At the HSE06 level, Hf(Pb) in clausthalite (PbSe) shows a nearest-neighbour Hf–Se distance, charge state +2 of 2.70 Å and a Hf off-site displacement, q = +2 of 0.01 Å.